Computed values

m-ZrO2 (-111) slab in vacuum (P21/c, 3 cation layers), each surface carrying 4 added H2O per 44 Å² / r2SCAN+rVV10 (remark: not checked against measurements; some molecules are loosely bound and turn easily; sensitive to the arrangement of H) / mean bond length of oxygen with 3 cation neighbours on the face of lower vacuum level E_vac 2.14 Å / average Bader charge QB of oxygen with 3 neighbouring cations at the face where the vacuum level is lower -1.32 e / mean bond length of oxygen with 4 cation neighbours on the face of lower vacuum level E_vac 2.20 Å / average Bader charge QB of oxygen with 4 neighbouring cations at the face where the vacuum level is lower -1.36 e / avg. bond length of OH bound to 1 cation (lower-E_vac face) 2.17 Å / average Bader charge q(OH) at sites with 1 nearest-neighbour cation on the face of lower vacuum level -0.70 e